Calculations on KClF6 (R-3) with r²SCAN shifted to the HSE06 gap yield a refractive index at long wavelengths of 1.81, an electronic permittivity of 3.27, a refractive index at 589 nm of 1.88, a birefringence at long wavelengths of 0.021, a birefringence at 589 nm of 0.019 and a Abbe number of 16.

Calculations on Sr2Pd3AlGe4 (P-4m2) with r2SCAN yield a shear modulus of 30.9 GPa, a Young's modulus of 83.1 GPa, a Poisson ratio of 0.34, a density of 6.77 g/cm³, a hydrostatic bulk modulus of 87.6 GPa and a universal anisotropy index of 0.17.

Calculations on GdB6O9(OH)3 (R3c) with r²SCAN shifted to the HSE06 gap yield a refractive index at long wavelengths of 1.56, an electronic permittivity of 2.43, a refractive index at 589 nm of 1.57, a birefringence at long wavelengths of 0.027, a birefringence at 589 nm of 0.028 and a Abbe number of 100.

Calculations on RaCmCl5 (C2/c) with HSE06 yield a computed band gap of 5.41 eV.

With r2SCAN, we obtain for Pd3CrS4 (P-43m) a wavelength (dip in reflectance) of 580 nm and a reflectance (dip in reflectance) of 32 %.

With r²SCAN+rVV10, we obtain for CoPtTe4 (P2/m) a shear modulus of 31.4 GPa, a Young's modulus of 79.3 GPa, a Poisson ratio of 0.26, a density of 8.91 g/cm³, a hydrostatic bulk modulus of 48.0 GPa and a universal anisotropy index of 1.6.

With r²SCAN + spin-orbit coupling, we obtain for NaTi2SbO6 (P4mm) a valence spin splitting of 4 meV, a valence spin splitting coefficient α of 0.14 eV Å and a conduction spin splitting of 0.00 meV.

With r2SCAN, we obtain for Ta3Ru4Ge (Pmmm) a states at the Fermi level per eV per atom of its element (Ta 5d) of 0.73, a states at the Fermi level per eV per atom of its element (Ru 4d) of 0.62, a states at the Fermi level per eV per atom of its element (Ge 4s) of 0.12 and a states at the Fermi level per eV per atom of its element (Ge 4p) of 0.15.

With r2SCAN, we obtain for PdCu4Ag (Cmmm) a mean Bader charge (Pd) of -0.33 e, a mean Bader charge (Cu) of 0.09 e and a mean Bader charge (Ag) of -0.04 e.

Calculations on ZnAu2F8 (P21/c) with r2SCAN yield a bulk over shear modulus of 1.63, a longitudinal sound speed of 2.66 km/s, a transverse sound speed of 1.54 km/s, a mean sound speed of 1.71 km/s, a Debye temperature of 212 K and a minimum lattice thermal conductivity of 0.55 W/(m K).

Calculations on C22H18CuLu2N2O18 (P-1) with r²SCAN+rVV10 yield an electron mass (at 2° from b) of 20 m_e.

With r2SCAN, we obtain for TiSe (Pnma) an interband ε2 (0.5 eV) of 48, an interband ε2 (0.75 eV) of 38, an interband ε2 (1 eV) of 30, an interband ε2 (1.25 eV) of 25, an interband ε2 (1.5 eV) of 20 and an interband ε2 (2 eV) of 16.

Calculations on La8Cu2Au (C2/m) with r2SCAN yield an electrons per atom (filled shells, Au 5d) of 9.5 and a band centre from the Fermi level (filled shells, Au 5d) of -4.94 eV.

Calculations on La2AcPuO8 (P2/m) with r2SCAN yield a volume of 15.2 Å³ per atom.

Calculations on Mg3(AsO4)2 (Cmce) with r2SCAN yield a mean Bader charge (Mg) of 1.77 e, a mean Bader charge (As) of 2.85 e and a mean Bader charge (O) of -1.38 e.

Calculations on Fr2PuCl6 (P-3m1) with r²SCAN+U yield a net moment of 0.44 μB per atom.

With HSE06, we obtain for Cs3Ca2H7 (Cmmm) a computed least direct gap of 3.88 eV and a computed band gap with spin-orbit coupling of 3.78 eV.

With r2SCAN, we obtain for Cu2AgZn2 (C2/m) a plasma frequency of 8.90 eV, a rms Fermi velocity of 13.1 ×10⁵ m/s, a resistivity times mean free path of 8.29 ×10⁻¹⁶ Ω m², a lowest plasma frequency of 7.97 eV, a highest plasma frequency of 9.60 eV and a resistivity times mean free path along best axis of 7.37 ×10⁻¹⁶ Ω m².

Calculations on La3In4 (Cmcm) with r2SCAN yield a states at the Fermi level of 0.59 per eV per atom.

With r²SCAN+U, we obtain for LaCe(AsO4)2 (I-4m2) an energy above hull of 12 meV/atom and a density of 5.19 g/cm³.

With r²SCAN+rVV10 shifted to the HSE06 gap, we obtain for Rb2KGaBi2 (Ibam) a refractive index at 589 nm (along a) of 2.78, a refractive index at 589 nm (along b) of 2.75 and a refractive index at 589 nm (along c) of 3.69.

Calculations on Sr2Ir3Ge5 (Ibam) with r2SCAN yield a states at the Fermi level per eV per atom of its element (Sr 4d) of 0.29, a states at the Fermi level per eV per atom of its element (Ir 5d) of 0.41, a states at the Fermi level per eV per atom of its element (Ge 4s) of 0.036 and a states at the Fermi level per eV per atom of its element (Ge 4p) of 0.29.

Calculations on CrTcO4Cl (P-1) with r²SCAN+U yield a computed band gap of 0.54 eV.

With r2SCAN, we obtain for YTiIr2 (Fm-3m) a cohesive energy with spin-orbit coupling of 6.04 eV/atom.